Computed values

Calculations on PbCd2SeTe2 [#8] with hybrid DFT (HSE06) yield a theoretical widest gap near the Fermi level of 1.794 eV and a theoretical gap between filled and empty levels of 1.794 eV.
With optB88-vdW, we obtain for a LiGaS2(010) slab [#33] (7.9-Å-thick slab) an ionization potential of 6.58 eV.
Calculations on a 2D form of beta-MgCl2 (4L) with DFT-LDA yield a theoretical band gap of 5.35 eV. When bulk MgCl2 (R-3m) is measured, the band gap is 9.2 eV.
Calculations on a Bi_Se center in hexagonal FeSe (1-in-16 replacement) with DFT (PBE) yield a density of states within about 0.4 eV of the Fermi level of 1.138 states/eV per atom, a spin polarisation near the Fermi level of -45.35 %, a net spin moment of the cell of 37.66 μB and a largest spin moment on one atom of 2.484 μB.
With DFT (PBE), we obtain for the (110) surface of Ta2NbC3 [I4/mmm] (8.9 Å film) a density of states within about 0.2 eV of the Fermi level of 0.355 states/eV per atom.
Calculations on MgCdZn4O6 [#1] with DFT (PBEsol) yield a lattice constant a of 6.220 Å, a lattice constant b of 6.220 Å and a lattice constant c of 8.757 Å.
With DFT (r2SCAN), we obtain for a L11 NiCu(11-20) slab (3.7-Å-thick slab) a density of states within about 0.2 eV of the Fermi level of 0.697 states/eV per atom, a spin polarisation near the Fermi level of -47.34 % and a largest spin moment on one atom of 0.769 μB.
With PET-MAD-S 1.6 (machine-learned potential), we obtain for the (010) surface of MoPt2 [Immm] (3.9 Å film) a surface energy of 2.61 J/m2.